DFT results

hydrogen interstitial in a-InGaZnO4, averaged over 4 sites with the hydroxyl O coordinated by 1 In and 1 Zn | HSE06 (remark: a learned potential made the glass; not checked against measurements) | lowest single-hop barrier for proton transfer to another O, charge +1: 0.87 eV
single H trapped at an O vacancy in amorphous Ga–Zn–O with an Ga:Zn cation ratio of 5:1, per-site values, averaged | r2SCAN (remark: a learned potential made the glass; not checked against measurements) | smallest single-jump barrier for metal-bonded H to form a hydroxyl group, charge state +1: 1.22 eV | smallest activation energy for an elementary H jump between metal cations, charge state +1: 1.51 eV
O vacancy occupied by two H in amorphous In-Zn oxide with In:Zn = 1:5, per-site values, averaged | r2SCAN (remark: a learned potential made the glass; not checked against measurements; in r2SCAN it would probably ionise first at some sites) | smallest activation energy for an elementary H jump between metal cations, charge state 0: 0.88 eV
H2 interstitial in amorphous In-Zn oxide with a cation ratio of In:Zn = 1:3, sites beside voids, averaged | HSE06 (remark: a learned potential made the glass; not checked against measurements) | lowest single-hop E_a (H2 → metal–H + OH, q = 0): 0.37 eV | lowest single-hop migration barrier of H2 in charge state 0: 0.88 eV
H interstitial in amorphous In-Zn-O (In:Zn = 5:1), mean over 16 sites with 3 In around the hydroxyl's O | HSE06 (remark: a learned potential made the glass; not checked against measurements) | lowest single-hop barrier for proton transfer to another O, charge +1: 0.67 eV
two H at a single O vacancy site in amorphous In Ga Zn oxide with In, Ga and Zn in the atomic ratio 1:2:1, per-site values, averaged | HSE06 (relaxed in HSE06) (remark: a learned potential made the glass; not checked against measurements) | metal-to-oxygen transfer barrier for one of two metal-bound H (lowest single hop, giving M–H and OH, charge state 0): 1.16 eV | smallest activation energy for an elementary H jump between metal cations, charge state 0: 0.67 eV
O vacancy in amorphous In–Ga–Zn–O with a cation ratio In:Ga:Zn of 5:1:3, per-site values, averaged | HSE06 (remark: a learned potential made the glass; not checked against measurements) | minimum activation energy for a single vacancy jump, charge state +2: 0.66 eV
one H trapped in an O vacancy in amorphous In2O3, site with 4 In neighbours, averaged over 9 sites | HSE06 (remark: a learned potential made the glass; not checked against measurements; in r2SCAN it would probably ionise first at some sites) | smallest single-jump barrier for metal-bonded H to form a hydroxyl group, charge state +1: 1.30 eV
hydrogen interstitial in a-Ga2O3, per-site values, averaged | r2SCAN (remark: a learned potential made the glass; not checked against measurements; in r2SCAN it would probably ionise first at some sites) | smallest activation energy for an elementary H jump between metal cations, charge state -1: 0.89 eV
an O vacancy holding one H in amorphous Ga-Zn oxide (Ga:Zn = 1:5), mean over 4 sites with 1 Ga + 2 Zn around the site | HSE06 (remark: a learned potential made the glass; not checked against measurements) | smallest activation energy for an elementary H jump between metal cations, charge state +1: 1.76 eV
interstitial hydrogen in amorphous indium gallium zinc oxide (In:Ga:Zn = 3:1:2), per-site values, averaged | DD-PBE0 (remark: a learned potential made the glass; not checked against measurements) | lowest single-hop barrier for proton transfer to another O, charge +1: 0.70 eV